First-principles data

- Th3ZrSb5 in P63/mcm: r2SCAN+rVV10 mean atomic volume 27.2 A^3/atom
- LiBC in #187: DFT-PBE volumetric mass density 2.14 g/cm³, decomposition energy ΔE_d (compound minus competing phases) 6 meV per atom, E_coh per atom 5.62 eV per atom, N(E_F) 0.00 per eV per atom
- Y2Be2O5 in C2/c: DFT-r2SCAN volumetric mass density 4.99 g/cm³, decomposition energy ΔE_d (compound minus competing phases) 77 meV per atom, E_coh per atom 6.74 eV per atom
- Mn4Sr4O11 in #65: r2SCAN+U net spin moment 0.74 μ_B/atom
- PdAu2O4 in I41/a: DFT-HSE06 calculated E_g 1.47 eV
- LiMn2P2 in I4/mmm: DFT-PBEsol mean atomic volume 12.9 A^3/atom
- Tm2O3 in #31: DFT-r2SCAN (remark: 4f moments left out) net spin moment 0.00 μ_B/atom
- VI3 in #193: r2SCAN+U+rVV10 ΔH_f -0.55 eV per atom [measured: VI3 (phase not stated): formation enthalpy = -280.3 kJ/mol (298 K)]